LDA predicts that Fe<sub>4</sub>HfZr (space group F-43m, no. 216) (+2% [001] uniaxial strain, lateral dimensions fixed) has a computed band gap of 0.00 eV.